First-principles data

DFT (PBEsol) gives a (10-10)-oriented surface of wurtzite CdSe (14.9 Å thick layer) an electron affinity of 4.68 eV. Experimentally, CdSe (hexagonal, P63mc) has an electron affinity of 4.95 eV.